Computed values

clean silicon (001) 2×1 surface with SB steps of the rebonded type, reaction SiCl2(g) → SiCl2* (addition to dangling bonds; the Si atom bridges the two sites) at two neighbouring rebonded atoms at a step's foot (bare Si and bare Si), 4.73 nm² cell
functional: r2SCAN+rVV10
remark: a structure isn't fully relaxed; the steps were kept buckled, though a level form with spins is lower in some methods
difference in zero-point energy between the product and the separated reactants (product minus reactants): 0.08 eV